Relaxed structures from a DFT study of interstitial Ni in Al2O3 (R-3c)

They can include metastable forms and reference structures, such as a clean host or a free molecule. Learned potentials proposed many of the starting structures, and made any amorphous part.

A periodic cell (Al76NiO114, charge -2), relaxed in HSE06:
191
Lattice="4.7596 10.9917 -4.3321 7.1393 -9.6178 -4.3321 -11.8989 -1.374 -4.3321" pbc="T T T"
Al 0.001 -0.001 -11.077
Al -0.008 -2.751 -10.587
Al -2.352 1.419 -10.645
Al 2.382 1.377 -10.583
O -3.037 -2.954 -9.887
O -3.187 0.048 -9.945
O -3.101 -5.418 -9.763
O -0.896 -4.137 -9.755
O -0.719 -1.251 -9.753
O 6.216 0.004 -9.784
O -0.711 1.276 -9.762
O -3.103 2.875 -9.753
O -0.922 4.122 -9.751
O -3.119 5.385 -9.752
O 1.642 -2.857 -9.744
O 4.008 -1.256 -9.749
O 1.458 0.003 -9.747
O 4.019 1.261 -9.741
O 1.656 2.86 -9.744
Al 7.139 -1.373 -8.995
Al -2.412 -1.287 -8.979
Al -4.744 -5.498 -8.905
Al -0.01 -5.497 -8.897
Al 2.375 -1.367 -8.901
Al -4.752 2.701 -8.913
Al 4.77 2.744 -8.906
Al 0.003 2.753 -8.909
Al -2.395 6.86 -8.9
Ni -4.459 -2.036 -8.693
Al -4.764 -8.248 -8.423
Al -2.397 -4.066 -8.416
Al 2.367 -4.119 -8.421
Al -0.011 0.011 -8.419
Al 4.772 0.006 -8.427
Al 9.519 0.004 -8.439
Al -2.388 4.112 -8.424
Al 2.39 4.118 -8.433
Al -4.774 8.234 -8.423
Al -4.704 -0.039 -7.943
O 7.883 -2.671 -7.651
O 5.661 -1.46 -7.705
O 10.295 1.498 -7.656
O -3.833 -9.618 -7.58
O -1.648 -8.353 -7.574
O -6.41 -8.339 -7.587
O -4.033 -6.796 -7.574
O 0.727 -6.749 -7.586
O -6.233 -5.504 -7.593
O -1.459 -5.487 -7.584
O 3.303 -5.478 -7.573
O -4.029 -4.328 -7.575
O 0.729 -4.229 -7.572
O 5.487 -4.234 -7.592
O -1.626 -2.626 -7.562
O 3.09 -2.637 -7.581
O 0.922 -1.359 -7.577
O 10.453 -1.385 -7.61
O -1.666 -0.077 -7.558
O 3.119 -0.113 -7.574
O 7.863 -0.139 -7.649
O 0.749 1.494 -7.593
O 5.492 1.514 -7.621
O -6.208 2.74 -7.572
O -1.434 2.764 -7.577
O 3.305 2.753 -7.582
O 8.064 2.761 -7.625
O -4.035 4.029 -7.581
O 0.74 4.018 -7.585
O 5.487 4.022 -7.589
O -6.412 5.599 -7.584
O -1.667 5.586 -7.581
O 3.109 5.605 -7.584
O -3.859 6.859 -7.579
O 0.918 6.856 -7.571
O -6.411 8.123 -7.576
O -4.038 9.724 -7.581
O -6.503 -2.661 -7.549
O -6.507 -0.097 -7.54
O -3.971 1.563 -7.534
O -1.683 8.073 -7.508
Al 9.537 -2.782 -6.765
Al -7.147 -6.855 -6.739
Al -2.381 -6.865 -6.748
Al 2.376 -6.855 -6.735
Al 4.737 -2.755 -6.749
Al -0.012 -2.735 -6.733
Al -7.16 1.389 -6.714
Al 2.396 1.376 -6.736
Al 7.162 1.365 -6.656
Al -4.769 5.497 -6.739
Al -0.012 5.494 -6.749
Al 4.759 5.486 -6.741
Al -2.384 9.621 -6.743
Al -4.77 -2.653 -6.624
Al -2.304 1.42 -6.636
Al 7.109 -1.441 -6.454
O -4.195 -0.796 -6.434
Al 2.367 -9.588 -6.329
Al -4.758 -5.494 -6.268
Al -0.007 -5.489 -6.261
Al 2.373 -1.369 -6.251
Al -9.516 2.738 -6.254
Al 4.789 2.732 -6.259
Al 0.049 2.778 -6.263
Al 2.385 6.858 -6.269
Al 7.128 6.86 -6.258
Al 4.768 -5.487 -6.247
Al -7.221 -1.394 -6.227
Al -2.415 -1.323 -6.231
Al -4.735 2.769 -6.242
Al -2.398 6.871 -6.249
O 6.197 0.013 -5.741
O 6.208 -2.78 -5.46
O 1.655 8.349 -5.456
O 4.025 -9.736 -5.446
O 1.648 -8.111 -5.424
O 6.414 -8.114 -5.415
O -0.919 -6.869 -5.418
O 3.845 -6.85 -5.416
O -3.104 -5.621 -5.41
O 1.646 -5.599 -5.419
O 6.419 -5.602 -5.412
O -5.497 -4.051 -5.392
O -0.73 -4.012 -5.406
O 4.017 -4.015 -5.418
O -8.133 -2.788 -5.406
O -3.309 -2.776 -5.373
O 1.449 -2.747 -5.415
O -10.265 -1.489 -5.397
O -0.727 -1.474 -5.401
O 4.009 -1.506 -5.417
O -7.9 0.125 -5.395
O 1.653 0.117 -5.414
O -10.44 1.371 -5.411
O -5.66 1.363 -5.414
O 3.829 1.378 -5.41
O -0.81 1.458 -5.393
O -7.861 2.633 -5.413
O 6.412 2.626 -5.415
O -3.086 2.704 -5.392
O 1.682 2.65 -5.421
O -5.488 4.238 -5.407
O -0.718 4.246 -5.416
O 4.045 4.226 -5.418
O -3.311 5.512 -5.405
O 1.472 5.482 -5.427
O 6.222 5.483 -5.413
O -0.723 6.737 -5.448
O 4.031 6.743 -5.421
O 6.38 8.337 -5.419
O 3.838 9.603 -5.421
O -5.783 -1.633 -5.163
O -2.826 0.268 -5.207
Al -4.664 -0.106 -4.78
Al 4.743 -8.252 -4.594
Al -2.386 -4.128 -4.574
Al 2.367 -4.124 -4.57
Al -9.526 0.002 -4.556
Al -0.003 0.025 -4.567
Al 4.787 0.006 -4.59
Al 2.399 4.121 -4.574
Al -2.375 4.154 -4.566
Al 4.746 8.232 -4.574
Al 2.378 -6.877 -4.097
Al 4.743 -2.755 -4.096
Al -0.007 -2.741 -4.095
Al -7.109 1.349 -4.075
Al 2.388 1.372 -4.088
Al 0.004 5.48 -4.116
Al 4.783 5.481 -4.099
Al -4.811 -2.776 -4.039
Al -2.359 1.428 -3.974
O 3.099 -5.385 -3.251
O 0.911 -4.127 -3.251
O -1.649 -2.863 -3.25
O 3.084 -2.877 -3.253
O -4.021 -1.257 -3.295
O 0.928 4.119 -3.257
O 3.128 5.369 -3.262
O 0.727 -1.266 -3.248
O -6.236 0.016 -3.207
O -1.408 0.027 -3.183
O 3.26 -0.008 -3.235
O -4.022 1.302 -3.21
O 0.75 1.272 -3.233
O -1.628 2.896 -3.218
O 3.101 2.867 -3.242
Al -2.376 -1.367 -2.421
Al 2.356 -1.393 -2.409
Al 0.022 2.754 -2.394
Al 0.001 0.002 -1.911

A periodic cell (Al76NiO114, charge +1, net moment 1 μB), relaxed in HSE06:
191
Lattice="4.7596 10.9917 -4.3321 7.1393 -9.6178 -4.3321 -11.8989 -1.374 -4.3321" pbc="T T T"
Al 0.013 -0.009 -11.058
Al 0.001 -2.754 -10.586
Al 2.381 1.377 -10.59
Al -2.38 1.372 -10.473
O 4.023 -1.263 -9.751
O 1.654 2.862 -9.753
O -0.923 4.128 -9.751
O -3.11 5.387 -9.751
O -3.107 -5.388 -9.745
O -0.922 -4.125 -9.743
O -3.107 -2.867 -9.741
O 1.65 -2.861 -9.747
O -0.722 -1.267 -9.743
O -3.309 -0.009 -9.722
O 1.46 0 -9.748
O 6.197 -0.018 -9.741
O -0.719 1.261 -9.726
O 4.031 1.264 -9.749
O -3.113 2.868 -9.728
O 8.708 1.179 -9.636
Al -4.757 -5.494 -8.905
Al 0 -5.493 -8.904
Al -2.374 -1.391 -8.904
Al 2.381 -1.377 -8.906
Al 7.131 -1.383 -8.896
Al 4.755 2.747 -8.902
Al -4.776 2.751 -8.908
Al 0.012 2.761 -8.911
Al -2.379 6.874 -8.908
Al -4.747 -8.235 -8.42
Al -2.38 -4.126 -8.42
Al 2.378 -4.118 -8.426
Al -4.772 -0.013 -8.418
Al 0.016 -0.002 -8.421
Al 4.754 -0.001 -8.423
Al 9.505 -0.04 -8.396
Al -2.385 4.139 -8.425
Al 2.386 4.123 -8.426
Al -4.759 8.241 -8.424
O -3.843 -9.62 -7.581
O -1.655 -8.356 -7.584
O -4.03 -6.757 -7.585
O 0.717 -6.755 -7.582
O -6.216 -5.501 -7.588
O -1.459 -5.495 -7.579
O 3.315 -5.498 -7.584
O -4.031 -4.236 -7.579
O 0.731 -4.235 -7.578
O 5.49 -4.203 -7.588
O -6.412 -2.636 -7.579
O -1.65 -2.639 -7.578
O 3.106 -2.635 -7.582
O 7.868 -2.638 -7.578
O -3.837 -1.38 -7.577
O 0.924 -1.374 -7.578
O 5.679 -1.369 -7.579
O 10.444 -1.385 -7.574
O -6.414 -0.114 -7.575
O -1.647 -0.12 -7.601
O 3.107 -0.112 -7.582
O 7.86 -0.128 -7.551
O -4.041 1.487 -7.602
O 0.737 1.491 -7.584
O 5.489 1.486 -7.584
O -6.219 2.748 -7.581
O 3.304 2.748 -7.582
O -1.451 2.757 -7.606
O -4.038 4.015 -7.585
O 0.734 4.013 -7.59
O 5.483 4.011 -7.58
O -6.41 5.609 -7.581
O -1.653 5.615 -7.587
O 3.11 5.604 -7.581
O -3.837 6.873 -7.585
O 0.923 6.871 -7.584
O -6.414 8.131 -7.585
O -1.653 8.135 -7.583
O -4.036 9.731 -7.583
O -6.397 -8.366 -7.541
O 10.236 1.459 -7.524
O 8.046 2.764 -7.528
Al -2.38 1.376 -6.855
Al -7.139 -6.859 -6.732
Al -2.38 -6.869 -6.739
Al 2.341 -6.836 -6.743
Al -4.762 -2.751 -6.738
Al 9.518 -2.756 -6.733
Al 0.003 -2.748 -6.739
Al 4.757 -2.725 -6.741
Al -7.141 1.371 -6.738
Al 2.385 1.374 -6.741
Al 7.122 1.361 -6.72
Al -4.76 5.502 -6.743
Al -0.001 5.501 -6.747
Al 4.759 5.497 -6.736
Al -2.395 9.61 -6.74
Al -4.757 -5.492 -6.258
Al -0.015 -5.488 -6.255
Al 4.772 -5.439 -6.275
Al -7.139 -1.374 -6.257
Al -2.38 -1.385 -6.265
Al 2.381 -1.375 -6.26
Al 4.755 2.748 -6.255
Al -9.503 2.755 -6.257
Al -4.773 2.757 -6.271
Al 0.017 2.761 -6.276
Al 2.383 6.847 -6.256
Al -2.379 6.878 -6.263
Al 7.136 6.87 -6.257
Al 2.335 -9.649 -6.234
Al 7.14 -1.379 -6.249
O -3.122 0.122 -5.456
O -0.907 1.358 -5.468
O -3.097 2.663 -5.472
O 6.432 -8.16 -5.384
O 1.663 -8.125 -5.413
O -0.921 -6.87 -5.415
O 3.853 -6.83 -5.388
O -3.107 -5.608 -5.417
O 1.647 -5.605 -5.416
O 6.412 -5.618 -5.426
O -5.488 -4.008 -5.417
O -0.731 -4.006 -5.413
O 4.028 -3.996 -5.418
O -8.06 -2.749 -5.418
O -3.303 -2.743 -5.408
O 1.455 -2.745 -5.414
O 6.216 -2.749 -5.412
O -10.236 -1.489 -5.414
O -5.489 -1.487 -5.412
O -0.731 -1.483 -5.416
O 4.03 -1.482 -5.416
O -7.865 0.112 -5.412
O 1.656 0.111 -5.416
O 6.406 0.109 -5.406
O -10.44 1.374 -5.422
O -5.676 1.376 -5.415
O 3.836 1.374 -5.415
O -7.863 2.635 -5.414
O 1.651 2.636 -5.412
O 6.403 2.631 -5.412
O -5.485 4.234 -5.411
O 4.032 4.234 -5.414
O -0.721 4.25 -5.446
O -3.304 5.507 -5.422
O 1.46 5.491 -5.418
O 6.215 5.496 -5.418
O -0.729 6.76 -5.419
O 4.033 6.756 -5.414
O 1.65 8.325 -5.408
O 6.409 8.357 -5.418
O 3.824 9.62 -5.412
Al -2.383 -4.124 -4.572
Al 2.38 -4.114 -4.572
Al -9.514 0 -4.571
Al -4.772 -0.008 -4.577
Al 0.021 -0.011 -4.585
Al 4.753 -0.001 -4.57
Al 2.386 4.123 -4.574
Al -2.366 4.161 -4.6
Al 4.761 8.24 -4.57
Al 4.744 -8.277 -4.32
Al -2.365 1.407 -4.344
Al 2.359 -6.858 -4.079
Al -0.001 -2.755 -4.093
Al -4.762 -2.75 -4.091
Al 4.763 -2.746 -4.092
Al -7.144 1.374 -4.093
Al 2.384 1.375 -4.094
Al 0.009 5.505 -4.101
Al 4.758 5.499 -4.09
O -1.569 2.943 -3.36
O 0.925 -4.124 -3.251
O 3.111 -2.863 -3.251
O -1.473 -0.04 -3.276
O -4.052 1.29 -3.28
O 0.717 1.255 -3.251
O 0.942 4.14 -3.255
O 3.111 -5.387 -3.248
O -1.648 -2.874 -3.246
O -4.032 -1.251 -3.238
O 0.732 -1.265 -3.248
O -6.219 -0.001 -3.242
O 3.3 0 -3.249
O 3.108 2.858 -3.247
O 3.116 5.385 -3.246
Al -2.392 -1.431 -2.389
Al 2.395 -1.382 -2.409
Al 0.045 2.779 -2.43
Ni -2.38 1.374 -2.166
Al 0.039 -0.034 -1.922

A periodic cell (Al76NiO114, charge +2, net moment 2 μB), relaxed in HSE06:
191
Lattice="4.7596 10.9917 -4.3321 7.1393 -9.6178 -4.3321 -11.8989 -1.374 -4.3321" pbc="T T T"
Al 0.008 0.033 -11.096
Al 0 -2.748 -10.909
Al -2.386 1.382 -10.599
Al 2.386 1.38 -10.591
O -0.867 -4.124 -9.774
O 1.625 -2.811 -9.774
O -0.758 -1.309 -9.774
O 4.046 -1.262 -9.751
O -3.31 0.013 -9.751
O -0.922 4.122 -9.752
O -3.098 -5.378 -9.746
O -3.091 -2.871 -9.742
O 1.439 -0.009 -9.742
O 6.217 0.004 -9.744
O -0.729 1.25 -9.746
O 4.027 1.256 -9.74
O -3.106 2.859 -9.75
O 1.648 2.858 -9.749
O -3.105 5.38 -9.744
Al 0.009 -5.57 -8.914
Al -4.777 -5.505 -8.908
Al 7.133 -1.375 -8.909
Al -2.448 -1.345 -8.914
Al 2.439 -1.329 -8.914
Al -4.756 2.743 -8.909
Al 4.758 2.743 -8.899
Al 0.001 2.768 -8.908
Al -2.374 6.866 -8.909
Ni 0 -2.748 -8.664
Al -4.758 -8.239 -8.429
Al -2.439 -4.166 -8.415
Al 2.448 -4.151 -8.415
Al -4.777 0.011 -8.42
Al 4.777 0.01 -8.42
Al 9.5 0.01 -8.442
Al -0.009 0.074 -8.415
Al -2.377 4.118 -8.429
Al 2.377 4.116 -8.419
Al -4.741 8.256 -8.442
O -3.831 -9.607 -7.582
O -6.406 -8.361 -7.581
O -1.648 -8.353 -7.58
O -4.027 -6.752 -7.589
O 0.729 -6.746 -7.582
O -6.217 -5.5 -7.584
O -1.439 -5.486 -7.587
O 3.31 -5.508 -7.577
O -4.046 -4.234 -7.577
O 0.758 -4.187 -7.554
O 5.481 -4.234 -7.589
O -1.625 -2.685 -7.554
O -6.409 -2.634 -7.579
O 3.091 -2.625 -7.587
O 7.856 -2.636 -7.582
O -3.827 -1.38 -7.582
O 0.867 -1.372 -7.554
O 5.678 -1.372 -7.58
O 10.425 -1.398 -7.644
O -6.411 -0.112 -7.577
O -1.652 -0.132 -7.587
O 3.098 -0.117 -7.582
O 7.869 -0.115 -7.573
O -4.031 1.482 -7.58
O 0.736 1.499 -7.577
O 5.489 1.486 -7.577
O 10.251 1.475 -7.578
O -1.454 2.742 -7.589
O 3.303 2.746 -7.579
O 8.064 2.745 -7.582
O -6.215 2.751 -7.573
O -4.025 3.999 -7.582
O 0.725 4.012 -7.584
O 5.487 4.005 -7.585
O -6.381 5.606 -7.644
O -1.658 5.607 -7.581
O 3.099 5.602 -7.58
O -3.849 6.872 -7.578
O 0.917 6.87 -7.583
O -1.655 8.131 -7.582
O -6.424 8.158 -7.644
O -4.034 9.73 -7.573
Al 9.486 -2.757 -6.764
Al -4.735 5.472 -6.764
Al -7.135 -6.873 -6.742
Al -2.386 -6.875 -6.738
Al 2.386 -6.878 -6.73
Al 4.768 -2.751 -6.738
Al -4.77 -2.75 -6.73
Al -7.14 1.371 -6.74
Al -2.382 1.382 -6.738
Al 2.383 1.384 -6.73
Al 7.137 1.376 -6.74
Al -0.005 5.494 -6.742
Al 4.752 5.474 -6.743
Al -2.377 9.619 -6.74
Al 0 -2.748 -6.419
Al 2.375 -9.614 -6.254
Al -4.763 -5.497 -6.257
Al 4.762 -5.498 -6.257
Al -7.134 -1.372 -6.254
Al 7.131 -1.371 -6.259
Al -9.523 2.738 -6.267
Al -4.758 2.74 -6.259
Al 4.759 2.742 -6.254
Al 0 2.751 -6.257
Al -2.37 6.872 -6.267
Al 2.357 6.865 -6.253
Al 7.154 6.853 -6.253
Al -0.008 -5.529 -6.232
Al -2.405 -1.35 -6.232
Al 2.413 -1.364 -6.232
O 4.028 -9.725 -5.414
O 1.647 -8.127 -5.416
O 6.412 -8.127 -5.412
O -0.929 -6.88 -5.414
O 3.834 -6.867 -5.414
O -3.105 -5.608 -5.424
O 1.647 -5.597 -5.419
O 6.41 -5.608 -5.42
O -5.485 -4.009 -5.414
O -0.716 -4.036 -5.352
O 4.03 -4.007 -5.424
O -3.291 -2.75 -5.419
O -8.057 -2.748 -5.414
O 1.474 -2.723 -5.352
O 6.22 -2.75 -5.416
O -10.238 -1.48 -5.417
O -5.482 -1.484 -5.416
O -0.758 -1.484 -5.352
O 4.043 -1.486 -5.414
O -7.865 0.11 -5.412
O -3.114 0.123 -5.414
O 1.643 0.103 -5.419
O 6.417 0.112 -5.408
O -10.442 1.376 -5.417
O -5.685 1.38 -5.408
O -0.925 1.371 -5.424
O 3.835 1.368 -5.416
O -7.875 2.623 -5.419
O -3.109 2.64 -5.416
O 1.65 2.633 -5.414
O 6.407 2.635 -5.412
O -0.729 4.234 -5.42
O 4.028 4.229 -5.414
O -5.487 4.254 -5.409
O -3.312 5.502 -5.414
O 1.452 5.495 -5.412
O 6.217 5.485 -5.417
O 4.025 6.745 -5.442
O -0.73 6.756 -5.417
O 1.641 8.361 -5.417
O 6.424 8.357 -5.442
O 3.829 9.629 -5.442
Al 4.759 8.244 -4.729
Al 4.76 -8.237 -4.577
Al -2.398 -4.133 -4.555
Al 2.399 -4.132 -4.555
Al -9.517 0.006 -4.577
Al -4.763 0.004 -4.567
Al -0.001 0.022 -4.555
Al 4.765 0.001 -4.567
Al -2.363 4.111 -4.576
Al 2.374 4.119 -4.577
Al 2.379 -6.876 -4.088
Al -4.765 -2.744 -4.088
Al 4.765 -2.747 -4.087
Al -7.14 1.354 -4.088
Al -2.384 1.379 -4.087
Al 2.386 1.377 -4.087
Al -0.005 5.495 -4.097
Al 4.76 5.474 -4.11
Al 0 -2.748 -3.935
O 3.111 -5.389 -3.251
O -4.034 -1.258 -3.252
O 3.307 0.001 -3.252
O 0.731 1.267 -3.25
O -1.648 2.861 -3.252
O 3.109 2.863 -3.25
O 0.931 -4.133 -3.222
O -1.665 -2.861 -3.222
O 3.118 -2.865 -3.248
O 0.734 -1.249 -3.222
O -6.217 0 -3.245
O -1.458 0.011 -3.248
O -4.033 1.263 -3.247
O 0.925 4.128 -3.248
O 3.116 5.393 -3.245
Al -2.395 -1.357 -2.411
Al 2.402 -1.369 -2.411
Al 0 2.754 -2.41
Al 0.007 0.022 -1.921

A periodic cell (Al76NiO114, charge +3, net moment 1 μB), relaxed in HSE06:
191
Lattice="4.7596 10.9917 -4.3321 7.1393 -9.6178 -4.3321 -11.8989 -1.374 -4.3321" pbc="T T T"
Al 0.037 0.054 -11.116
Al -0.013 -2.772 -10.938
Al -2.383 1.373 -10.601
Al 2.394 1.385 -10.59
O -3.096 -5.385 -9.756
O -0.852 -4.131 -9.788
O -3.101 2.852 -9.756
O -0.92 4.116 -9.757
O -3.088 -2.882 -9.742
O 1.529 -2.774 -9.704
O -0.74 -1.408 -9.706
O 4.033 -1.261 -9.748
O -3.301 0.003 -9.748
O 1.429 -0.008 -9.737
O 6.214 0.005 -9.744
O -0.728 1.218 -9.742
O 4.026 1.255 -9.734
O 1.644 2.854 -9.749
O -3.104 5.378 -9.744
Al 0.008 -5.586 -8.937
Al -4.782 -5.508 -8.912
Al -2.468 -1.356 -8.904
Al 7.131 -1.375 -8.913
Al 2.443 -1.297 -8.888
Al -4.751 2.736 -8.917
Al 4.757 2.74 -8.891
Al 0.003 2.767 -8.908
Al -2.37 6.863 -8.913
Ni 0 -2.748 -8.664
Al -4.757 -8.236 -8.437
Al -2.443 -4.199 -8.441
Al 2.468 -4.14 -8.424
Al -4.775 0.008 -8.419
Al 4.782 0.012 -8.417
Al 9.498 0.009 -8.443
Al -0.008 0.09 -8.391
Al -2.367 4.113 -8.441
Al 2.374 4.115 -8.415
Al -4.743 8.256 -8.44
O 10.419 -1.407 -7.652
O -3.822 -9.596 -7.586
O -6.401 -8.37 -7.581
O -1.644 -8.35 -7.579
O -4.026 -6.751 -7.594
O 0.728 -6.714 -7.586
O -6.214 -5.501 -7.584
O -1.429 -5.488 -7.591
O 3.301 -5.499 -7.58
O -4.033 -4.235 -7.581
O 5.473 -4.231 -7.596
O 0.741 -4.087 -7.622
O -1.529 -2.722 -7.624
O -6.402 -2.636 -7.574
O 3.088 -2.614 -7.587
O 7.847 -2.638 -7.588
O -3.803 -1.396 -7.572
O 5.677 -1.37 -7.579
O -6.403 -0.115 -7.572
O -1.654 -0.145 -7.577
O 3.096 -0.11 -7.572
O 7.87 -0.119 -7.571
O -4.027 1.473 -7.578
O 0.739 1.505 -7.571
O 5.491 1.486 -7.574
O 10.265 1.452 -7.554
O -6.211 2.747 -7.572
O -1.45 2.737 -7.596
O 3.304 2.747 -7.575
O 8.071 2.738 -7.584
O -4.014 3.979 -7.594
O 0.722 4.015 -7.586
O 5.489 4.006 -7.587
O -6.371 5.598 -7.648
O -1.666 5.608 -7.584
O 3.1 5.604 -7.585
O -3.872 6.87 -7.559
O 0.917 6.874 -7.589
O -1.664 8.131 -7.583
O -6.428 8.155 -7.632
O -4.038 9.732 -7.568
O 0.852 -1.364 -7.541
Al 9.472 -2.766 -6.785
Al -4.722 5.43 -6.803
Al -7.133 -6.879 -6.749
Al -2.394 -6.881 -6.739
Al 2.383 -6.869 -6.728
Al -4.764 -2.758 -6.727
Al 4.77 -2.749 -6.736
Al -7.14 1.365 -6.742
Al -2.381 1.394 -6.735
Al 2.386 1.393 -6.719
Al 7.139 1.372 -6.74
Al -0.01 5.498 -6.747
Al 4.752 5.471 -6.745
Al -2.379 9.622 -6.738
Al 0.013 -2.724 -6.39
Al -4.76 -5.501 -6.258
Al 4.76 -5.493 -6.256
Al 7.129 -1.373 -6.261
Al -9.525 2.729 -6.277
Al -4.759 2.728 -6.261
Al 4.762 2.74 -6.25
Al 0.001 2.757 -6.254
Al -2.376 6.88 -6.27
Al 2.355 6.865 -6.255
Al 7.157 6.85 -6.254
Al 2.374 -9.608 -6.247
Al -0.037 -5.55 -6.212
Al -7.13 -1.376 -6.249
Al 2.427 -1.356 -6.211
Al -2.418 -1.308 -6.194
O 4.029 -9.723 -5.409
O 1.642 -8.117 -5.415
O 6.409 -8.128 -5.409
O -0.938 -6.891 -5.41
O 3.828 -6.86 -5.413
O -3.102 -5.61 -5.428
O 1.634 -5.574 -5.442
O 6.408 -5.608 -5.423
O -5.476 -4.009 -5.414
O -0.711 -4.033 -5.364
O 4.029 -4.003 -5.425
O -8.056 -2.752 -5.407
O 6.222 -2.752 -5.418
O -3.267 -2.749 -5.438
O -10.239 -1.482 -5.411
O -5.473 -1.486 -5.412
O 4.052 -1.484 -5.409
O -7.862 0.107 -5.411
O -3.125 0.143 -5.403
O 1.642 0.105 -5.414
O 6.426 0.109 -5.4
O -10.443 1.375 -5.421
O -5.689 1.385 -5.4
O -0.928 1.375 -5.424
O 3.838 1.367 -5.411
O -7.879 2.617 -5.425
O -3.112 2.649 -5.418
O 1.649 2.633 -5.413
O 6.414 2.629 -5.413
O -0.736 4.237 -5.424
O 4.03 4.228 -5.416
O -5.486 4.267 -5.42
O -3.337 5.517 -5.424
O 1.449 5.496 -5.416
O 6.22 5.481 -5.417
O 4.026 6.742 -5.446
O -0.737 6.758 -5.423
O 1.64 8.362 -5.419
O 6.425 8.357 -5.442
O 3.828 9.63 -5.443
O 1.48 -2.714 -5.344
O -0.768 -1.476 -5.349
Al 4.758 8.243 -4.751
Al 4.758 -8.232 -4.58
Al -2.397 -4.134 -4.556
Al 2.401 -4.131 -4.553
Al -9.514 0.007 -4.581
Al -4.772 0.009 -4.555
Al 4.77 0.002 -4.56
Al -2.365 4.114 -4.577
Al 2.372 4.12 -4.582
Al -0.002 0.032 -4.547
Al 2.381 -6.881 -4.085
Al -4.77 -2.741 -4.083
Al 4.768 -2.746 -4.083
Al -7.142 1.355 -4.088
Al -2.389 1.386 -4.079
Al 2.388 1.376 -4.082
Al -0.011 5.494 -4.104
Al 4.762 5.464 -4.117
Al 0.002 -2.747 -3.914
O 3.11 -5.391 -3.256
O -4.035 -1.256 -3.253
O -1.654 2.867 -3.251
O 3.11 2.862 -3.252
O 0.922 4.129 -3.254
O 3.117 5.391 -3.25
O 0.932 -4.134 -3.221
O -1.665 -2.861 -3.223
O 3.12 -2.866 -3.245
O 0.734 -1.246 -3.218
O -6.22 0.006 -3.24
O -1.46 0.015 -3.247
O 3.311 0 -3.248
O -4.039 1.27 -3.24
O 0.73 1.268 -3.249
Al -2.397 -1.355 -2.41
Al 2.405 -1.369 -2.409
Al -0.002 2.756 -2.414
Al 0.007 0.024 -1.919
